Computed values

When Pt4BaAs6 [C2/c] (evaluated at temperature T = 600 K) is calculated with DFT (r2SCAN), the frequency below which heat is carried in 100 nm grains (50%) is 55 cm-1 and the frequency below which heat is carried in 100 nm grains (90%) is 118 cm-1. When Au3SbS3 [R3c] (evaluated at temperature T = 300 K) is calculated with DFT (r2SCAN), the frequency below which heat is carried in 100 nm grains (50%) is 29 cm-1 and the frequency below which heat is carried in 100 nm grains (90%) is 92 cm-1. We ran DFT (r2SCAN) on CrLaSe3 [Pnma] (evaluated at temperature T = 300 K) and found that its frequency below which heat is carried in 100 nm grains (50%) is 68 cm-1 and its frequency below which heat is carried in 100 nm grains (90%) is 128 cm-1. When zirconium diselenide [P21/m] (evaluated at temperature T = 300 K) is calculated with DFT (r2SCAN), the frequency below which heat is carried in 100 nm grains (50%) is 67 cm-1 and the frequency below which heat is carried in 100 nm grains (90%) is 156 cm-1. We ran DFT (r2SCAN) on VZnO3F [P21/m] (evaluated at temperature T = 300 K) and found that its frequency below which heat is carried in 100 nm grains (50%) is 155 cm-1 and its frequency below which heat is carried in 100 nm grains (90%) is 653 cm-1. We ran r²SCAN+rVV10 on Nb2PS10 [P21212] (evaluated at temperature T = 300 K) and found that its frequency below which heat is carried in 100 nm grains (50%) is 37 cm-1 and its frequency below which heat is carried in 100 nm grains (90%) is 113 cm-1. When PdSiSe3 [C2/m] (evaluated at temperature T = 300 K) is calculated with r²SCAN+rVV10, the frequency below which heat is carried in 100 nm grains (50%) is 69 cm-1 and the frequency below which heat is carried in 100 nm grains (90%) is 132 cm-1. We ran r²SCAN+rVV10 on GePS [Pnna] (at 300 K) and found that its frequency below which heat is carried in 100 nm grains (50%) is 64 cm-1 and its frequency below which heat is carried in 100 nm grains (90%) is 164 cm-1. We ran r²SCAN+U on CsMnGa2(PO4)3·2H2O [C2/c] (evaluated at temperature T = 300 K) and found that its frequency below which heat is carried in 100 nm grains (50%) is 59 cm-1 and its frequency below which heat is carried in 100 nm grains (90%) is 226 cm-1. We ran r²SCAN+rVV10 on MgSrTe2 [R-3m] (evaluated at temperature T = 300 K) and found that its frequency below which heat is carried in 100 nm grains (50%) is 61 cm-1 and its frequency below which heat is carried in 100 nm grains (90%) is 107 cm-1. When LaBiS3 [P21/m] (at 300 K) is calculated with r²SCAN+rVV10, the frequency below which heat is carried in 100 nm grains (50%) is 52 cm-1 and the frequency below which heat is carried in 100 nm grains (90%) is 150 cm-1. We ran r²SCAN+U on K2Co(H2P2O7)2·2H2O [P-1] (evaluated at temperature T = 300 K) and found that its frequency below which heat is carried in 100 nm grains (50%) is 47 cm-1 and its frequency below which heat is carried in 100 nm grains (90%) is 242 cm-1.